r²SCAN run on Pb3Mg2Se2Te3 [Immm] finished: volume = 29.5 Å³ per atom